crystal	case	functional	remark	E_rel of the parent crystal (reference: bulk monoclinic P21/c) [meV per cation]
free-standing (110) slab of cubic (Fm-3m) HfO2 with 12 cation layers	bare surfaces, constrained to its original symmetry	r²SCAN+rVV10	not checked against measurements	203.1
freestanding Hf0.5Zr0.5O2 membrane with (101) faces and 3 cation layers, derived from the tetragonal P42/nmc polymorph	indexed with a = 3.6 Å, b = 3.6 Å, c = 5.2 Å, alternating Hf/Zr layers, no adsorbates	r²SCAN on r²SCAN+rVV10 geometries	not checked against measurements	114.1